formula & case & method & remark & result \\
\hline
a-SiO$_2$ with 4.1 surface OH sites per nm² & etch step (*O)3Si(OH) + HCOOH(g) → (*O)2Si(OCHO)(OH) + *OH (HCOOH breaking the Si-O back bond), at the Si that starts bonded to O at 1.59, O at 1.62, O at 1.64 and O at 1.65 Å, whose 1.62 Å bond breaks, 1.45 nm² cell & HSE06-D3(BJ)//r2SCAN+rVV10 & one patch of a glass that a learned potential made; one site of one small amorphous model; the saddle may be that of another motion; the surface is metastable, as it has a lower form & calculated thin-slab band gap including surface states at the transition state 7.15 eV \\
amorphous Si3N4 with 4.3 F and 4.3 NH per nm² & etch step (*N)SiF3 + HCl(g) → *NH + SiClF3(g) (HCl breaking the last Si-N back bond; once the site has reacted with 2 HF), at the Si that starts bonded to F at 1.57, F at 1.57, F at 1.58 and N at 1.68 Å, whose 1.68 Å bond breaks, 1.16 nm² cell & HSE06-D3(BJ)//r2SCAN+rVV10 & its edge-sharing tetrahedra may be unusually reactive; one patch of a glass that a learned potential made; one site of one small amorphous model; the reference surface relaxed to a lower form; the surface is metastable, as it has a lower form & calculated E$_g$ (thin slab with surface states, after the step, any gaseous product desorbed) 5.07 eV; highest occupied energy level of the slab relative to vacuum after the reaction step and removal of any gaseous product -6.40 eV; lowest unoccupied energy level of the slab relative to vacuum after the reaction step and removal of any gaseous product -1.34 eV \\
monolayer MoS2, with one top S in 16 missing & etch step Br2(g) → Br (held as an anion, near the surface but with no covalent bond to it) + Br (on 3 Mo) (Br2 breaking its Br-Br bond), 1.40 nm² cell & HSE06-D3(BJ)//r2SCAN+rVV10 & its k-points omit Γ, so the gap may be too wide & calculated HOMO–LUMO gap of the thin slab before the step, including surface states 1.68 eV; highest occupied orbital energy of the initial slab on the absolute vacuum scale -6.28 eV; vacuum-aligned LUMO level of the starting slab -4.60 eV; calculated electronic band gap of the product-adsorbed thin slab, with surface states included 1.56 eV \\
GaN(10$\bar{1}$0) facet whose top Ga atoms each carry one OH and whose top N atoms each carry one H & etch step *Ga + *OH + HCl(g) → *Ga-Cl + H2O(g) (HCl turning OH into H2O), 0.99 nm² cell & HSE06-D3(BJ)//r2SCAN+rVV10 & - & calculated HOMO–LUMO gap of the thin slab before the step, including surface states 3.84 eV; highest occupied orbital energy of the initial slab on the absolute vacuum scale -7.14 eV; vacuum-aligned LUMO level of the starting slab -3.30 eV; calculated E$_g$ (thin slab with surface states, after the step, any gaseous product desorbed) 3.85 eV; highest occupied energy level of the slab relative to vacuum after the reaction step and removal of any gaseous product -7.42 eV; lowest unoccupied energy level of the slab relative to vacuum after the reaction step and removal of any gaseous product -3.57 eV \\
Si$_{0.5}$Ge$_{0.5}$(100) surface with OH on the Si atom and H on the Ge atom of every dimer, on alternating sides of the dimer row & etch step (*Ge)2(*GeH)Si(OH) + HF(g) + HF(g) → (*Ge)2(*GeH)SiF + HF(g) + H2O(g) (HF replacing OH, with a second HF as the proton's relay), at the Si that starts bonded to O at 1.66, Ge at 2.39, Ge at 2.39 and Ge at 2.46 Å, whose 1.66 Å bond breaks, 1.22 nm² cell & HSE06-D3(BJ)//r2SCAN+rVV10 & its k-points omit Γ, so the gap may be too wide; one random arrangement of the alloy & calculated HOMO–LUMO gap of the thin slab before the step, including surface states 1.89 eV; highest occupied orbital energy of the initial slab on the absolute vacuum scale -4.99 eV; vacuum-aligned LUMO level of the starting slab -3.10 eV; calculated thin-slab band gap including surface states at the transition state 1.91 eV; calculated E$_g$ (thin slab with surface states, after the step, any gaseous product desorbed) 1.90 eV; highest occupied energy level of the slab relative to vacuum after the reaction step and removal of any gaseous product -5.21 eV \\
H-terminated Si(110) (one H per surface Si atom) & etch step (*Si)(*SiH)2SiH + F2(g) → (*SiH)2SiHF + *SiF (F2 breaking the Si-Si back bond), 1.25 nm² cell & HSE06-D3(BJ)//r2SCAN+rVV10 & its k-points omit Γ, so the gap may be too wide & calculated HOMO–LUMO gap of the thin slab before the step, including surface states 2.51 eV; highest occupied orbital energy of the initial slab on the absolute vacuum scale -5.54 eV; vacuum-aligned LUMO level of the starting slab -3.03 eV; calculated E$_g$ (thin slab with surface states, after the step, any gaseous product desorbed) 2.52 eV; highest occupied energy level of the slab relative to vacuum after the reaction step and removal of any gaseous product -5.80 eV; lowest unoccupied energy level of the slab relative to vacuum after the reaction step and removal of any gaseous product -3.28 eV \\
H/Si(001)-(2×1) surface & neutral Sn atom on Si's site, 2.36 nm² cell & HSE06-D3(BJ)//r2SCAN+rVV10 & its k-points omit Γ, so the gap may be too wide & calculated gap of the thin slab with its surface states (with Sn in the top atomic layer) 1.78 eV; highest occupied level of the slab (with Sn in the top atomic layer, relative to vacuum) -5.23 eV; lowest unoccupied level of the slab (with Sn in the top atomic layer, relative to vacuum) -3.46 eV; calculated gap of the thin slab with its surface states (with Sn in the second atomic layer) 1.78 eV; highest occupied level of the slab (with Sn in the second atomic layer, relative to vacuum) -5.23 eV; lowest unoccupied level of the slab (with Sn in the second atomic layer, relative to vacuum) -3.45 eV \\
clean MgO(100) & etch step COF2(g) → COF (on 1 Mg and 1 O) + F (on 2 Mg) (COF2 breaking its C-F bond), 1.41 nm² cell & HSE06-D3(BJ)//r2SCAN+rVV10 & - & calculated HOMO–LUMO gap of the thin slab before the step, including surface states 4.86 eV; highest occupied orbital energy of the initial slab on the absolute vacuum scale -6.12 eV; vacuum-aligned LUMO level of the starting slab -1.26 eV \\